Calculated properties

CHGNet 0.3.0 (machine-learned potential) run on AgCO3 (space group R-3c) finished: volume = 12 Å³/atom
hybrid DFT (HSE06) run on As1 In6 P4 Sb1 (space group No. 21) finished: calculated band gap = 0.8 eV
WC run on Al1 Cr3 (space group No. 223) finished: volume = 12 Å³/atom
DFT (r2SCAN) run on N2 Ni1 O1 Sr3 (space group No. 123), +1.5% biaxial strain in the (001) plane, other dimensions held (remark: doubtful) finished: mean electron effective mass = 3.00 m_e
PET-MAD-S 1.6 (machine-learned potential) run on Y3Ga7 (space group Cmmm) (remark: without LO-TO splitting) finished: highest zone-center phonon frequency = 202 cm-1
DFT-PBEsol run on Cr2 K1 O8 Rb1 Sr1 (space group No. 160) finished: volume = 15 Å³/atom
PET-OMAD-S (machine-learned potential) run on TlPbSbBr6 (space group P312) finished: elastic constant C44 = 5.65 GPa, Poisson's ratio (Hill average) = 0.381, longitudinal speed of sound in a polycrystal = 1.949 km/s, transverse speed of sound in a polycrystal = 0.855 km/s, elastic Debye temperature = 86.12 K
N12 run on N8 Sc3 Ti5 (space group No. 166), -1% uniaxial strain along [1-100] finished: density of states within about 0.4 eV of the Fermi level = 0.378 states/eV per atom
DFT-PBEsol run on Ge1 Sc6 Se2 Te3 (space group No. 12), on the lattice of Y6GeTe3Se2 finished: density of states within about 0.4 eV of the Fermi level = 0.628 states/eV per atom, shear modulus (Hill average) = 28.87 GPa, Young's modulus (Hill average) = 68.16 GPa, Poisson's ratio (Hill average) = 0.181, longitudinal speed of sound in a polycrystal = 3.959 km/s, transverse speed of sound in a polycrystal = 2.472 km/s
vdW-DF2 run on Cd4 N3 (space group No. 139) finished: density of states within about 0.2 eV of the Fermi level = 0.386 states/eV per atom
DFT (r2SCAN) run on Cr1 Pt12 Zn3 (space group No. 123), -0.5% biaxial strain in the (001) plane finished: strain normal to the (001) plane = 0.604 %
DFT-PBEsol run on Mn7 Ni1 (space group No. 47), +3% biaxial strain in the (001) plane (remark: doubtful) finished: lattice constant a = 2.546 Å, lattice constant b = 5.088 Å, lattice constant c = 6.719 Å, density = 8.457 g/cm³, mean distance to the nearest neighbour = 2.453 Å, shortest distance from Ni to its first shell of neighbours = 2.472 Å
DFT-PBEsol run on Sb2 Sn2 Zn1 (space group No. 156) finished: formation energy = 0.1 eV/atom
DFT (r2SCAN) run on As1 Co2 Ni9 (space group No. 123) finished: net magnetic moment = 0.8 μB/atom
MACE-MPA-0 (machine-learned potential) run on Au3 Co3 Fe1 (space group No. 160) finished: volume = 15 Å³/atom
PBEsol+DMFT run on MgTiIrGa (space group F-43m) finished: largest lasting moment of a d shell in the paramagnet = 0.023 μB, largest instantaneous moment of a d shell = 1.629 μB